Calculated properties

## monoclinic HfO2 [P21/c], interstitial H
derived from HSE06, and from the study of a defect (r²SCAN, against HSE06's band edges) results
H⁺ formation energy at the hydrogen donor level: 2.15 eV

## monoclinic Ba2ZnO3 [#15], interstitial H (H_i)
derived from HSE06, and from the study of a defect (r²SCAN, against HSE06's band edges) results
H⁺ formation energy at the hydrogen donor level: 1.57 eV

## wurtzite ZnO, interstitial H (H_i)
derived from HSE06, and from a hydrogen-like model (on r²SCAN's band mass), and from the study of a defect (r²SCAN, against HSE06's band edges) results
H⁺ formation energy at the hydrogen donor level: 1.86 eV

## cubic pyrochlore Sc2Ge2O7, interstitial H (H_i)
derived from HSE06, and from the study of a defect (r²SCAN, against HSE06's band edges) results
H⁺ formation energy at the hydrogen donor level: 2.53 eV